Computed values

a-InGaZnO4 (cooling rate 3 K/ps), O atom (bonded to 1 In and 3 Zn; 3.50 Å from the defect) at an O vacancy (charge 0; the missing O was bonded to 1 In, 1 Ga and 2 Zn; nearest metals Ga at 1.7 Å, Zn at 1.7 Å, In at 2.6 Å, Zn at 2.8 Å and Ga at 3.7 Å); r2SCAN (remark: such values missed their lab check; a learned potential made the glass); ¹⁷O quadrupolar coupling constant C_Q 2.49 MHz; EFG asymmetry parameter η 0.77